Computed values

compound & system & theory & remark & adsorption energy E$_{ads}$ (negative = bound) [eV] & weakening of adsorption relative to the clean surface (positive if weaker) [eV] \\
\hline
H$_{2}$O* on Cl-precovered Ir(111), 7.8 Cl nm⁻² & surface cell area 1.03 nm² & rev-vdW-DF2 & this method missed its lab check on clean surfaces; the layer rearranges into a higher form than its reference, and a lower one may exist; the search may have missed a lower arrangement of the layer & -0.83 & -0.30 \\
MoF$_{6}$* on Al-precovered Mo(110), 14.3 Al nm⁻² & surface cell area 1.12 nm² & rev-vdW-DF2 & this method missed its lab check on clean surfaces; an adsorbed state may be short-lived & -3.46 & -0.87 \\